First-principles data

SrIr3B2 (P6/mmm) by GGA-PBEsol → atomic volume 13.5 A^3/atom
Zr6Cr3Ir2Au (No. 65) by r2SCAN meta-GGA → atomic volume 18.0 A^3/atom
Nb2RuCu (P4/mmm) by HISS → atomic volume 15.0 A^3/atom
HfPd2Cu (I4/mmm) by r2SCAN meta-GGA → atomic volume 15.3 A^3/atom
Fe3Ga2Al (No. 123) by BEEF-vdW → atomic volume 12.1 A^3/atom
AgMg2GaS4 (No. 121) by PET-OMat-S (machine-learned potential) → atomic volume 22.6 A^3/atom
LaAgNiZn (No. 160) by vdW-DF3-opt1 → atomic volume 19.7 A^3/atom
ordered Sn0.375Ge0.25Si0.375 (No. 156) by WC → atomic volume 26.3 A^3/atom
Hf2Ge (I4/mcm), -0.5% uniaxial strain along [110] by optB88-vdW → atomic volume 19.6 A^3/atom
Ti2Si3 (No. 43) by GGA-PBEsol → atomic volume 13.9 A^3/atom
B2NP (No. 115), (001) biaxial strain, ε = +2% by GFN1-xTB (tight binding) → atomic volume 9.1 A^3/atom
VAu5 (No. 10) by HSE06 hybrid DFT → atomic volume 17.4 A^3/atom